First-principles data

With r2SCAN+rVV10, we obtain for Cs2RbBi2Br9 (P321) an occupation n_6p per Bi atom of 2.1, an occupation n_4p per Br atom of 5.5 and an occupied Br 4p band centre relative to the VBM of -1.56 eV.